Computed values

1. scandium platinum selenide Sc6PtSe2 (P-62m, #189), (10-10) slab, t_film = 19.4 Å: HSE12s (remark: doubtful: it includes the strain energy of another functional's geometry) surface formation energy 0.66 J m-2